{"formula": "rhombohedral Sb (0001)/cubic YPo (100) interface", "xc": "r2SCAN+rVV10", "ideal work of separation [J/m²]": 0.512, "shortest interatomic distance across the interface [angstrom]": 3.05, "CPD [eV]": 1.02}
{"formula": "fcc Ag (110)/orthorhombic Sr₂Ta₂O₇ (010) interface", "xc": "r2SCAN+rVV10", "remark": "this method failed a lab check: work of separation", "ideal work of separation [J/m²]": 0.776}
{"formula": "I4/mmm WSi2(001) on Pm-3m Sr3BiN(100)", "xc": "r2SCAN+rVV10", "remark": "this method failed a lab check: work of separation", "ideal work of separation [J/m²]": 1.70}
{"formula": "cubic Cu₃Au (100)/cubic TiN (100) interface", "xc": "r2SCAN+rVV10", "ideal work of separation [J/m²]": 1.98, "shortest interatomic distance across the interface [angstrom]": 1.98, "CPD [eV]": 1.68}